Calculated properties

Formula; Symmetry; Case; Theory; Formation energy with Fermi level in mid gap [eV]
Ag1 Cd2 Ga1 S4; #121; antisite gallium on the cadmium sublattice (Ga_{Cd}), at the allowed chemical potentials that minimize its formation energy; r²SCAN with HSE06 band edges; 0.01